1. a-La11.3Si10.9Hf7.6Y6.5O63.7: r2SCAN (remark: a learned potential made the glass) static relative permittivity ε_r 17.0
2. a-Si29.3Al7.4B2.3O36.6N24.4: r2SCAN (remark: a learned potential made the glass) static relative permittivity ε_r 6.48